| Formula | Space group | Case | Method | Calculated bandgap energy [eV] |
|---|---|---|---|---|
| Ni2PbO3 | Cmmm, no. 65 | at p = 6 GPa | LDA | 0.00 |
| Cu2TiHfGe2 | Cmmm, no. 65 | - | revPBE | 0.00 |
| ordered Sc0.5In0.5N | R-3m, no. 166 | - | PBE0 | 2.87 |
| AlGaIn4N6 | Cm, no. 8 | -1% strain applied along the [001] axis | HSE06@PBE | 1.40 |